DFT results

We ran PBEsol on Pd2AuIn4 (C2/m) (+1.5% shear strain between [010] and [001]) (remark: doubtful: the k-mesh, or the interpolation on it, may be too coarse) and found that its lowest optical phonon at the zone centre (negative if imaginary) is 65.27 cm⁻¹. We ran r2SCAN on AlAs₄Ga₃ (P3m1, trigonal) and found that its lowest optical phonon at the zone centre (negative if imaginary) is 52.24 cm⁻¹. When AlAs₅Ga₂In₂ (I-4m2, tetragonal) (+0.8% biaxial strain in the (001) plane) is calculated with PBEsol, the lowest optical phonon at the zone centre (negative if imaginary) is 46.27 cm⁻¹. We ran r2SCAN on AgCa₂Sb (Fm-3m, cubic) and found that its lowest optical phonon at the zone centre (negative if imaginary) is 62.64 cm⁻¹. We ran HSE06 on Cu3Au-type MnNi₃ (+2% uniaxial strain along [110]) and found that its lowest optical phonon at the zone centre (negative if imaginary) is 194.1 cm⁻¹. We ran PBEsol on Al₂BaH₂ (P-3m1, trigonal) and found that its lowest optical phonon at the zone centre (negative if imaginary) is 140.2 cm⁻¹. We ran r2SCAN on Ba2LaRuO6 (P-1) (+1% biaxial strain in the (100) plane, other dimensions held) (remark: not the ground state) and found that its lowest optical phonon at the zone centre (negative if imaginary) is 50.45 cm⁻¹. We ran PBEsol on Al₃As₃GaP (Cm, monoclinic) (-1.5% biaxial strain in the (010) plane) and found that its lowest optical phonon at the zone centre (negative if imaginary) is 64.65 cm⁻¹, its mean electronic relative permittivity is 9.894 and its long-wavelength refractive index (mean over directions) is 3.146. We ran HISS on GeTa (I4₁md, tetragonal) and found that its lowest optical phonon at the zone centre (negative if imaginary) is 88.27 cm⁻¹. When HgSn2ZnS4 (C2/m) is calculated with r2SCAN, the lowest optical phonon at the zone centre (negative if imaginary) is -76.35 cm⁻¹. We ran SOGGA on thiogallate-type Al₂CdSe₄ and found that its lowest optical phonon at the zone centre (negative if imaginary) is 64.06 cm⁻¹, its mean electronic relative permittivity is 6.607, its long-wavelength refractive index (mean over directions) is 2.570 and its birefringence (extraordinary less ordinary index) is -0.022. When Au₂SbSn (R-3m, rhombohedral) is calculated with PET-OMat-S (machine-learned potential) (remark: doubtful: it relaxed to a cell whose proportions differ from the given one's by over 8%), the lowest optical phonon at the zone centre (negative if imaginary) is 68.74 cm⁻¹. When CoPPd (P4/nmm, tetragonal) is calculated with PBEsol, the lowest optical phonon at the zone centre (negative if imaginary) is 79.79 cm⁻¹. When AsCa₄ClSSe (I-4m2, tetragonal) (-0.5% uniaxial strain along [100]) is calculated with r2SCAN, the lowest optical phonon at the zone centre (negative if imaginary) is 94.22 cm⁻¹, the mean electronic relative permittivity is 5.260 and the long-wavelength refractive index (mean over directions) is 2.294. We ran r2SCAN on L12 Pt₃Sn (-1% biaxial strain in the (001) plane) and found that its lowest optical phonon at the zone centre (negative if imaginary) is 85.39 cm⁻¹. When Hf₂RhZr (P4/mmm, tetragonal) (+0.8% uniaxial strain along [110]) is calculated with HSE06, the lowest optical phonon at the zone centre (negative if imaginary) is 76.17 cm⁻¹.